HfVO4 in Cmmm, In replacing Hf, 1 in 4
functional: PBEsol
lattice parameter a: 6.540 Å
b: 6.613 Å
lattice constant c: 3.073 Å
average distance from the impurity site to the 6 nearest atoms: 2.155 Å
relative change in mean atomic volume: 0.692 %